Calculations on the neutral V_Se defect in Sc4Sb3Se in Pmm2 (32-atom cell, from the pure elements) with HSE06 (remark: doubtful: it includes the strain energy of another functional's geometry) yield an E_form of 4.9 eV.

With LDA, we obtain for the neutral V_Li defect in RbLiBr2 in Immm (40-atom cell, from the pure elements) (remark: doubtful: it includes the strain energy of another functional's geometry) an E_form of 4.3 eV.

Calculations on the neutral V_Se defect (next to 3 Sn) in SnZnSe2 in P63mc (32-atom cell, from the pure elements) with rVV10 yield an E_form of 1.7 eV.

Calculations on a neutral Se-on-Pb antisite (site 4 of 6) in Pb6SnSe4Te3 in Cm (42-atom cell, from the pure elements) with AM05 (remark: doubtful: it includes the strain energy of another functional's geometry) yield an E_form of 2.2 eV.

Calculations on the neutral V_Si defect (next to 5 Pt, 2 Si and 1 Ti) in TiPt3Si3Ge in Pm (32-atom cell, from the pure elements) with r²SCAN yield an E_form of 0.6 eV.

With HSE06, we obtain for the neutral V_O defect (site 5 of 8) in Ti3SiO8 in Cm (36-atom cell, from the pure elements) (remark: doubtful: it includes the strain energy of another functional's geometry) an E_form of 5.3 eV.

Calculations on a neutral Se vacancy (site 1 of 2) in Pb4SnSe2Te3 in Imm2 (30-atom cell, from the pure elements) with PET-OMat-S (machine-learned potential) yield an E_form of 2.2 eV.

Calculations on the neutral Ba_Ca defect in BaCaZnTe3 in Cmcm (36-atom cell, from the pure elements) with LDA (remark: doubtful: it includes the strain energy of another functional's geometry) yield an E_form of -0.2 eV.

With rVV10, we obtain for a neutral Se vacancy (site 3 of 9) in MoV4SSe9 in R3m (45-atom cell, from the pure elements) an E_form of 1.2 eV.

With HSE06, we obtain for the neutral V_O defect (next to 1 Cd, 2 Mg and 3 Zn) in MgCdZn2O4 in P2/m (32-atom cell, from the pure elements) (remark: doubtful: it includes the strain energy of another functional's geometry) an E_form of 4.2 eV.

With HSE06, we obtain for a neutral Cd vacancy in OsCd2C6N6 in P-31m (30-atom cell, from the pure elements) (remark: doubtful: it includes the strain energy of another functional's geometry) an E_form of 5.7 eV.

Calculations on the neutral B_i defect in BaRh2B2 in I4/mmm (25-atom cell, from the pure elements) with LAK (remark: doubtful: it includes the strain energy of another functional's geometry) yield an E_form of 1.0 eV.

With r²SCAN, we obtain for the neutral S_i defect in Sr3SSe2 in P-3m1 (24-atom cell, from the pure elements) an E_form of 1.4 eV.

With OFR2, we obtain for a neutral Ca vacancy (6-fold site) in Ca2Zn2As3 in P-1 (28-atom cell, from the pure elements) (remark: doubtful: it includes the strain energy of another functional's geometry) an E_form of 3.7 eV.

With LDA, we obtain for the neutral V_C defect (site 2 of 6) in TiSi2C3 in Cm (48-atom cell, from the pure elements) (remark: doubtful: it includes the strain energy of another functional's geometry) an E_form of 2.6 eV.

Calculations on a neutral Hf interstitial in Hf2ZrTiO8 in P-42m (24-atom cell, from the pure elements) with PBEsol yield an E_form of 2.4 eV.